Q: What does r2SCAN+rVV10 give for a Mo atom (bonded to O and 4 Cl) of intact adsorbed MoOCl4 on Si(100)-(2×1):H with H–Si–Si–H dimers (θ = 0.85 nm⁻²) (remark: partly dissociated, with a bond stretched by over 18%; at best metastable, as a reacted form is lower; a bond of the surface opens)?
A: The interatomic distance between bonded Mo and O atoms is 1.90 Å, the minimum bond distance r_min(Mo–Cl) is 2.25 Å, the longest Mo–Cl bond is 2.74 Å and the z − z(top heavy atom of the adsorbate-free surface) is 3.4 Å.